Crystal & Space group & Theory & Result \\
\hline
Zr$_2$Si$_3$C$_2$Ge$_3$ & R3m & GGA-PBE & atomic volume 17.9 Å³ per atom \\
BaPbZr$_2$O$_6$ & P4/mmm & r²SCAN & density ρ 7.069 g/cm³; ⟨d$_{NN}$⟩ 2.259 Å; lattice parameter a 4.183 Å; c-axis length 8.361 Å; average distance from the Zr site to its 6 nearest neighbors 2.091 Å \\